DFT results

r²SCAN predicts that Y2Cr3O12 (yttrium chromate(VI)) (No. 32) has a 4d orbital population per Y atom (occupied states) of 1.0, an Y 4d-band center vs. VBM (occupied states) of -3.13 eV, a 3d orbital population per Cr atom (occupied states) of 3.9, a Cr 3d-band center vs. VBM (occupied states) of -3.86 eV, a 2p orbital population per O atom (occupied states) of 4.7 and an O 2p-band center vs. VBM (occupied states) of -2.26 eV.